optB88-vdW//rev-vdW-DF2 run on B_ad on the Al/Rh-terminated (110) facet of RhAl (remark: the same calculation in rev-vdW-DF2 missed its lab check) finished: formation energy (against BH3(g) and H2(g)) = -0.39 eV
r2SCAN meta-GGA run on N on O's site in amorphous In-Ga-Zn oxide (In:Ga:Zn = 2:1:3), at an O site originally bonded to In at 2.10 Å, In at 2.10 Å, Zn at 2.17 Å, In at 2.26 Å, Fermi level at the conduction band minimum, against ½N2 and ½O2 (remark: a learned potential made the glass; not checked against measurements, and a related check on crystals missed; one site in one model) finished: formation energy (charge +1) = 5.22 eV, formation energy (charge -1) = 4.55 eV
r²SCAN+rVV10//rev-vdW-DF2 run on SiH3SiH2SiH2* on tetragonal MoSi2(110) (Mo/Si termination) (remark: the same calculation in rev-vdW-DF2 missed its lab check; a bond is so stretched that an adsorbate may be little more than its pieces) finished: formation energy (against SiH4(g) and H2(g)) = -3.16 eV
RPBE//rev-vdW-DF2 run on CHC(ads) on Mo(110) (remark: the same calculation in rev-vdW-DF2 missed its lab check) finished: formation energy (against CH4(g) and H2(g)) = 1.72 eV
rev-vdW-DF2 run on atomic H adsorbed on Ir(111) precovered with 2.5 (EtCp) per nm², 1.61 nm² cell (remark: this method missed its lab check on clean surfaces) finished: formation energy (against H2(g)) = -0.43 eV
r2SCAN meta-GGA run on O_i in a-In-Zn-O (In:Zn = 1:1), at a site where it rests at charge 0 as a peroxide ion, with O bonded to Zn at 2.04 Å, In at 2.21 Å, Zn at 2.27 Å, and O bonded to Zn at 2.07 Å, In at 2.17 Å, Zn at 2.28 Å, Fermi level at the conduction band minimum, against ½O2 (remark: a learned potential made the glass; not checked against measurements, and a related check on crystals missed; one site in one model) finished: formation energy (charge 0) = 0.48 eV
optB88-vdW//rev-vdW-DF2 run on cyclo[CH2CH2CH2CHCHCH] adsorbed on Mo/N-terminated β-Mo2N(001) (remark: the same calculation in rev-vdW-DF2 missed its lab check) finished: formation energy (against CH4(g) and H2(g)) = 3.72 eV
HSE06 (relaxed in HSE06) run on chlorine interstitial (Cl_i) in a-InGaZnO4 quenched at a rate of 3 K/ps, relative to ½Cl2 with EF at the conduction band minimum, for a site whose q = -1 configuration is chloride, Cl bridging In at 2.64 Å and Ga at 2.65 Å (remark: a learned potential made the glass; not checked against measurements; one site in one model) finished: formation energy (charge -1) = -0.94 eV